| compound | space group | functional | energy of mixing from YS2 and YSe2 in the C2/m structure [meV/atom] |
|---|---|---|---|
| Y2Se3S | P1 | r2SCAN+D3(BJ)-ATM | 18.85 |